Formula, Symmetry, lab value, Functional, Result
PrOBr, No. 129, "a = 4.071, c = 7.487 Å", PBEsol, density 6.356 g/cm³; mean distance to the nearest neighbour 2.598 Å; lattice constant a 3.932 Å; lattice constant c 8.003 Å; mean distance from the Pr site to its 4 nearest neighbours 2.301 Å
AlBNSb, Cm, -, r2SCAN+rVV10, density 4.601 g/cm³; mean distance to the nearest neighbour 1.863 Å; lattice constant a 16.68 Å; lattice constant b 3.117 Å; lattice constant c 4.837 Å; β of the conventional cell 94.90 °
PbGe2C, P3m1, -, r2SCAN+rVV10, density 7.875 g/cm³; mean distance to the nearest neighbour 2.227 Å; lattice constant a 3.225 Å; lattice constant c 8.532 Å; mean distance from the Pb site to its first shell of neighbours 2.450 Å
B2NP, No. 187, -, rev-vdW-DF2, density 2.269 g/cm³; mean distance to the nearest neighbour 1.687 Å; lattice constant a 2.921 Å; lattice constant c 6.595 Å; mean distance from the B site to its 3 nearest neighbours 1.687 Å